Calculated properties

DFT (PBEsol) predicts that Ba2SrSeO6 (space group Fm-3m) (remark: without LO-TO splitting) has a top zone-centre optical mode of 721 cm^-1.
DFT (PBEsol) gives NaYSeTe (space group I212121, orthorhombic) (-1.6% isotropic strain within the (001) plane) (remark: doubtful: it relaxed to a cell whose proportions differ from the given one's by over 8%; without LO-TO splitting) a top zone-centre optical mode of 235 cm^-1.
r2SCAN meta-GGA predicts that B2 NiMn (space group Pm-3m, cubic) (under uniaxial strain of +4.5% in the [001] direction) (remark: doubtful; without LO-TO splitting) has a top zone-centre optical mode of 264 cm^-1.
r2SCAN meta-GGA predicts that ordered Rb0.5K0.5Br (space group Fm-3m, cubic) (remark: without LO-TO splitting) has a top zone-centre optical mode of 88 cm^-1.
r2SCAN meta-GGA gives Pd6Au2CdAg3 (space group I4mm) (remark: without LO-TO splitting) a top zone-centre optical mode of 192 cm^-1.
WC gives ordered Hg0.5Zn0.5Te (space group P-4m2, tetragonal) (remark: without LO-TO splitting) a top zone-centre optical mode of 184 cm^-1.
MACE-MPA-0 (machine-learned potential) predicts that AgCuNiSnTe4 (space group I-4, tetragonal) (remark: without LO-TO splitting) has a top zone-centre optical mode of 211 cm^-1.
HSE06 hybrid DFT predicts that Cs2Li4BiSb (space group Pmm2, orthorhombic) (remark: without LO-TO splitting) has a top zone-centre optical mode of 390 cm^-1.